Compound  Space group  Method  Formation enthalpy [eV/atom]
monoclinic Co₂SnAs  P2₁/c, monoclinic  r²SCAN  -0.08
tetragonal BaAg₃In  I4mm, tetragonal  r²SCAN  -0.25